DFT results

crystal	symmetry	method	remark	near-Fermi-level density of states (DOS, window half-width ≈ 0.2 eV) [states/eV per atom]
In4SnTe5	I4/mmm	DFT-HSE06	-	0.451
Ag2Au5Cu	I4/mmm	DFT-PBEsol	doubtful	0.238